r²SCAN run on hcp osmium, ε_biax = +0.75% in the (0001) plane finished: lowest zone-center optical phonon frequency (negative if imaginary) = 168.1 1/cm
GGA-PBEsol run on trigonal ScAl3O6 in #164, ε_biax = -3% in the (0001) plane finished: lowest zone-center optical phonon frequency (negative if imaginary) = 137.3 1/cm, one-third of the trace of the high-frequency dielectric tensor = 3.658, long-wavelength refractive index n∞ averaged over polarisation directions = 1.913, Δn (ne − no) = -0.071
PET-MAD-S 1.6 (machine-learned potential) run on ordered InSe0.5S0.5, two-dimensional crystal, under an in-plane biaxial strain of +1.2% finished: lowest zone-center optical phonon frequency (negative if imaginary) = 36.69 1/cm
SevenNet-0 (machine-learned potential) run on trigonal In5BN6 in #156 finished: lowest zone-center optical phonon frequency (negative if imaginary) = -266.7 1/cm
LDA run on tetragonal ordered Zr0.5Ti0.5O2 in #119, ε_biax = +1% in the (001) plane (remark: doubtful) finished: lowest zone-center optical phonon frequency (negative if imaginary) = -142.3 1/cm
PET-OMat-S+D3(BJ) (machine-learned potential) run on SrGaGeH in P3m1, +1% biaxial strain in the (10-10) plane finished: lowest zone-center optical phonon frequency (negative if imaginary) = 120.0 1/cm
GFN1-xTB (tight binding) run on trigonal ordered In0.5Ga0.5N in #156, ε_biax = +2% in the (0001) plane finished: lowest zone-center optical phonon frequency (negative if imaginary) = 78.69 1/cm
PET-MAD-S 1.6 (machine-learned potential) run on SbGa3N4 in Pm finished: lowest zone-center optical phonon frequency (negative if imaginary) = 102.9 1/cm
PBE+D3(BJ) run on hexagonal ordered W0.25Mo0.75S2 in #187 finished: lowest zone-center optical phonon frequency (negative if imaginary) = 21.82 1/cm
PET-MAD-S 1.6+D3(BJ) (machine-learned potential) run on Ga4PAs2Sb in Cm, on the lattice of In4PAs2Sb finished: lowest zone-center optical phonon frequency (negative if imaginary) = 67.00 1/cm
GGA-PBEsol run on WS3 in Pm-3m (remark: doubtful) finished: lowest zone-center optical phonon frequency (negative if imaginary) = 61.95 1/cm
PET-MAD-S 1.6 (machine-learned potential) run on rhombohedral ordered Ta0.5Nb0.5C in #166, ε_biax = -1.5% in the (0001) plane finished: lowest zone-center optical phonon frequency (negative if imaginary) = 89.13 1/cm